Simulation summary

[hybrid DFT (HSE06)] bixbyite indium oxide [Ia3̄, no. 206], Zr incorporated on the In sublattice paired with Zn incorporated on the In sublattice (ZrIn–ZnIn) (remark: the host may rearrange around Zn_In(+1)): binding energy (positive if they attract) (Fermi level at the host's own trapped hole's level) = -0.25 eV
[hybrid DFT (HSE06)] ferroelectric lithium niobate, Ga incorporated on the Li sublattice (GaLi) (remark: further charges may be stable): transition level above valence band (+2/+1) = 4.25 eV, transition level below conduction band (+2/+1) = 0.87 eV